F-doped amorphous In-Ga-O (one F_O, In:Ga = 1:5), at an O site originally bonded to Ga at 1.87 Å, Ga at 1.89 Å, In at 2.13 Å by HSE06 (relaxed in HSE06) (remark: a learned potential made the glass; not checked against measurements; one site in one model) => transition level ε(+1/-1) measured down from the CBM -0.44 eV
amorphous gallium zinc oxide with an atomic Ga:Zn ratio of 1:1, Zn atom (bonded to 5 O at 1.99 to 2.35 Å), defect-free, quenched sample 1 by LAK on r2SCAN geometries (remark: such values missed their lab check; a learned potential made the glass) => nuclear quadrupole coupling constant C_Q of ⁶⁷Zn -15.3 MHz
silicon (Fd-3m, No. 227), ordered substitutional alloy with Te occupying 1/16 of the Si sites, neutral Si15Te cell of symmetry F-43m, in shear on (111) along [11-2], other stresses relaxed by PBEsol => shear force per unit deformed area at 1.4% shear strain 0.41 GPa, shear force per unit deformed area at 3.5% shear strain 0.91 GPa, shear force per unit deformed area at 5.2% shear strain 1.25 GPa, shear force per unit deformed area at 5.7% shear strain 1.32 GPa
one K atom on a free-standing trigonal-prismatic (1H) TaS2 monolayer lacking one S atom in the upper face and the S atom directly beneath it, where it lands by rev-vdW-DF2 => q_Bader(K) 0.87 e, Hirshfeld magnetic moment of K 0.00 Bohr magnetons, total magnetization 0 Bohr magnetons, d_min(K–Ta) 3.78 Å
hydroxylated monoclinic HfO2(-111), with 2.3 terminal OH and 2.3 bridging OH per nm², O atom (bonded to 2 H, and to Hf of the surface; donating an H bond to O) of intact adsorbed H2O, coverage 0.76 per nm² by r2SCAN ΔSCF on r2SCAN+rVV10 geometries (remark: its lab check passed, but had no case like this) => O 1s binding energy (referenced to the vacuum level of the adsorbate-free surface, calibrated to one measured line) 538.45 eV, O 1s core-level shift with respect to the substrate line 3.25 eV, O 1s core-level shift excluding final-state screening, relative to the same line of the substrate 1.32 eV, relaxation contribution to the O 1s chemical shift with respect to the substrate peak 1.93 eV
amorphous In2O3, O atom (bonded to 4 In; 3.53 Å from the defect) at interstitial H (charge -1; as H on metal; nearest metals In at 1.9 Å, In at 2.0 Å, In at 2.9 Å, In at 3.0 Å and In at 3.2 Å) by r²SCAN (remark: not checked against measurements; a learned potential made the glass; usually not the lowest form at this charge; without the cell's charged background, about 0.2 eV higher per unit of positive charge; with the core hole its sign may differ) => O 1s binding energy shift without final-state effects, relative to the O average in the defect-free film -0.30 eV, change in the atom's initial-state O 1s binding energy on introducing the defect -0.09 eV
H-Ge(100) surface (2×1, 1 H on each dimer atom), etch step (*Ge)2(*GeH)GeH + H2O(g) → (*Ge)2GeH(OH) + *GeH2 (H2O breaking the Ge-Ge dimer bond), 1.28 nm² cell by r2SCAN+rVV10 (remark: this method missed its lab check on barriers) => forward barrier from the adsorbed state 1.31 eV, E(TS) − E(separated reactants) 1.11 eV, back-reaction barrier 1.05 eV, overall Ea (max. rise from any state to a later state) 1.31 eV
H-covered Si(001)-2×1, with one Ge atom just under the site, reaction Si3H8(g) + H* → SiH3* + Si2H6(g) (exchange with a surface group; the molecule's Si atom gives one of its own H atoms to the leaving group, and takes the surface's) at a surface Si atom, 2.36 nm² cell by transition-state theory on RPBE//r2SCAN+rVV10 (remark: not checked against measurements; a higher saddle may lie on the way; a lower path may exist) => log10(rate/s⁻¹) per free site from the gas at 1 Torr, 400 °C -14.2, log10(rate/s⁻¹) per free site from the gas at 1 Torr, 600 °C -10.6, log10(rate/s⁻¹) per free site from the gas at 1 Torr, 800 °C -8.4, log10(rate/s⁻¹) per free site from the gas at 1 Torr, 1000 °C -6.8
Al3Zr4 (P6/mmm, No. 191), vacancy-mediated Zr self-diffusion jump, 3.4 Å jump with fractional vector 0.33, 0.67, 0.24, from the 2e Zr site to the 2d Zr site by r²SCAN (remark: not checked against measurements) => activation barrier for the jump 1.80 eV, reverse migration barrier 3.19 eV
dissociation of adsorbed CH into adsorbed C and H atoms on the Al/Ir-terminated IrAl(110) surface by r2SCAN+rVV10//rev-vdW-DF2 (remark: not checked against measurements) => surface reaction energy ΔE, each adsorbate in its own cell 0.32 eV
fluorine substituting for oxygen in amorphous indium gallium zinc oxide (In:Ga:Zn = 2:2:1), mean over sites, Fermi level at the conduction band minimum, against ½F2 and ½O2 by HISS (remark: a learned potential made the glass; not checked against measurements; some sites trap no further electrons) => formation energy of the defect in the +1 charge state -0.62 eV
AlMe3 adsorbed on hydroxylated wurtzite ZnO(10-10), with 3.0 terminal OH, 3.0 bridging OH and 3.0 H2O per nm², coverage 0.75 per nm², intact by HSE06-D3//r2SCAN+rVV10 (remark: not checked against measurements; a bond of the surface opens) => Ead with ½ E(Al2Me6) as the gas-phase reference -1.09 eV
Al3Ni (Pnma, No. 62), off-center Cl on the Al site, the 8d Al site by r²SCAN (remark: not checked against measurements) => formation energy above that of the most favorable Cl site, at the Al-rich extreme where the formation energy of a native defect falls to zero 1.21 eV, formation energy above that of the most favorable Cl site, at the Ni-rich extreme where the formation energy of a native defect falls to zero 0.53 eV, relative formation energy of Cl (most stable site = 0) at chemical potentials midway between the two limits 0.53 eV
low-density a-InGaZnO4 (ρ = 4.75 g/cm³), O atom (bonded to 1 In, 1 Ga and 1 Zn; 2.82 Å from the defect) at an O vacancy holding one H (charge +1; as H on metal; the missing O was bonded to 2 In, 1 Ga and 1 Zn; nearest metals Ga at 2.0 Å, In at 2.0 Å, In at 2.5 Å, Zn at 2.8 Å and Zn at 3.5 Å) by LAK on r2SCAN geometries (remark: such values missed their lab check; a learned potential made the glass) => ¹⁷O NMR quadrupolar coupling parameter C_Q 5.09 MHz
reaction ScCl3* + Al* → ScCl2* + AlCl* on Al/Sc-terminated Al3Sc(111) precovered with 16.4 Al per nm², 1.16 nm² cell by rev-vdW-DF2 (remark: the surface itself rearranges; the layer rearranges into a lower form than its reference) => Sc-Cl bond length in the transition state (breaking bond) 4.53 Å, length of the forming Cl-Al bond in the transition state 2.75 Å, absolute value of the transition-state imaginary frequency, frozen slab 73 cm-1, Bader charge on the adsorbate in the transition state (net) -0.63 e, change in forward activation energy on including zero-point energy -0.01 eV
the gas-phase dissociative ionization e⁻ + GaMe2Cl → GaMeCl + CH3⁺ + 2 e⁻ by ωB97M-V//ωB97X-D3(BJ) (remark: not checked against measurements) => thermochemical reaction threshold ΔE(0 K) 12.93 eV